a-SiO2 slab with 4.1 surface OH per nm², acetic acid adsorbed, simulation cell cross-section 1.45 nm² by transition-state theory on rev-vdW-DF2//r²SCAN+rVV10 (remark: not checked against measurements; one patch of a glass that a learned potential made; the slab has a lower form) -> Arrhenius activation energy of molecular desorption (250 °C) 0.94 eV, log10 of the rate constant of molecular desorption in s⁻¹ (150 °C) 6.5, log10 of the rate constant of molecular desorption in s⁻¹ (250 °C) 8.7, log10 of the rate constant of molecular desorption in s⁻¹ (350 °C) 10.1, log10 of the rate constant of molecular desorption in s⁻¹ (450 °C) 11.2
amorphous InGaZnO4 (cooled at 3 K/ps), Ga atom (neighbours O at 1.81, 1.82, 1.88 and 1.92 Å; nearest metal Zn at 3.05 Å; 2.86 Å from the defect) at interstitial H (charge +1; as a hydroxyl; nearest metals Zn at 2.5 Å, In at 2.6 Å, Ga at 2.9 Å, Zn at 2.9 Å and Zn at 3.1 Å) by r2SCAN (remark: such values missed their lab check; a learned potential made the glass; includes a lasting rearrangement of the glass; the sign means little, as η is near 1) -> quadrupole coupling C_Q of ⁷¹Ga 10.6 MHz, field-gradient asymmetry η 0.92